First-principles data

Formula, Symmetry, Method, Result
BiScO3, R3c, r2SCAN, electronic part of the relative permittivity at the r²SCAN level 5.43
Lu2 O6 U1, Immm, phonons at Γ and the response to a field (r2SCAN), static relative permittivity supplied to AMSET 22.0; effective polar phonon energy 69 meV